Simulation summary

trigonal AlGa₂Sb₃ (P3m1, no. 156), +2% (10-10) biaxial strain / DFT-PBEsol / cell volume per atom: 29.5 A^3/atom
monoclinic CuLi₃B₄C₄ (P2/m, no. 10), [001] axis strained uniaxially by +3% / DFT-PBEsol / cell volume per atom: 7.8 A^3/atom